KCuPu2Cl8 (space group P-1) by HSE06 → calculated band gap 2.8 eV
K3Cr2UTe6 (space group C2/m) by r2SCAN+rVV10 → calculated band gap 0.1 eV
Ca2Os2Ge2C (space group C2/m) by HSE06 → calculated band gap 0.0 eV
K<sub>3</sub>CaHP<sub>2</sub>O<sub>8</sub> (space group C2/m) by HSE06 → calculated band gap 6.9 eV